Simulation summary

Calculations on TiVO3 in P1 with r2SCAN+U yield a n(Ti 3d) per atom summed over filled states of 2.0, a barycentre of the filled part of the Ti 3d band referenced to the valence band edge E_v of -5.55 eV, a n(V 3d) per atom summed over filled states of 3.4, a barycentre of the filled part of the V 3d band referenced to the valence band edge E_v of -1.70 eV, a n(O 2p) per atom summed over filled states of 5.0 and a barycentre of the filled part of the O 2p band referenced to the valence band edge E_v of -5.41 eV.
Calculations on La3Mg2In4 in C2/m with DFT-r2SCAN yield a n(La 5d) per atom summed over filled states of 2.3, an occupied La 5d band centre relative to E_F of -1.54 eV, a n(La 4f) per atom summed over filled states of 0.1, an occupied La 4f band centre relative to E_F of -0.99 eV, a n(In 5s) per atom summed over filled states of 1.2 and an occupied In 5s band centre relative to E_F of -5.51 eV.
With DFT-r2SCAN, we obtain for La3Sc2S7 in Cm a n(La 5d) per atom summed over filled states of 1.8, a n(La 4f) per atom summed over filled states of 0.2, an occupied La 4f band centre relative to E_F of -3.34 eV, a n(Sc 3d) per atom summed over filled states of 1.6, a n(S 3p) per atom summed over filled states of 4.7 and an occupied S 3p band centre relative to E_F of -4.04 eV.
With DFT-r2SCAN, we obtain for tetragonal scheelite BiVO4 in I41/a a n(Bi 6s) per atom summed over filled states of 1.8, a barycentre of the filled part of the Bi 6s band referenced to the valence band edge E_v of -8.07 eV, a n(Bi 6p) per atom summed over filled states of 1.1, a barycentre of the filled part of the Bi 6p band referenced to the valence band edge E_v of -4.29 eV, a n(V 3d) per atom summed over filled states of 2.9 and a barycentre of the filled part of the V 3d band referenced to the valence band edge E_v of -3.61 eV.
Calculations on KCu2VS4 in Ama2 with DFT-r2SCAN yield a n(K 3p) per atom summed over filled states of 6.0, a barycentre of the filled part of the K 3p band referenced to the valence band edge E_v of -13.96 eV, a n(Cu 3d) per atom summed over filled states of 9.6, a barycentre of the filled part of the Cu 3d band referenced to the valence band edge E_v of -2.46 eV, a n(V 3d) per atom summed over filled states of 3.9 and a barycentre of the filled part of the V 3d band referenced to the valence band edge E_v of -2.98 eV.
With DFT-r2SCAN, we obtain for Y2RhIrAl4 in Amm2 a n(Al 3p) per atom summed over filled states of 2.2 and an occupied Al 3p band centre relative to E_F of -2.97 eV.
With DFT-r2SCAN, we obtain for Ba2Rh4BiSb3 in P-4m2 a n(Ba 5p) per atom summed over filled states of 6.0, an occupied Ba 5p band centre relative to E_F of -13.38 eV, a n(Rh 4d) per atom summed over filled states of 8.6, an occupied Rh 4d band centre relative to E_F of -2.25 eV, a n(Bi 6s) per atom summed over filled states of 1.7 and an occupied Bi 6s band centre relative to E_F of -11.27 eV.
With DFT-r2SCAN, we obtain for Pt8Zn2Al in C2/m a n(Pt 5d) per atom summed over filled states of 9.1, an occupied Pt 5d band centre relative to E_F of -3.45 eV, a n(Zn 3d) per atom summed over filled states of 10, an occupied Zn 3d band centre relative to E_F of -7.39 eV, a n(Al 3p) per atom summed over filled states of 2.2 and an occupied Al 3p band centre relative to E_F of -4.93 eV.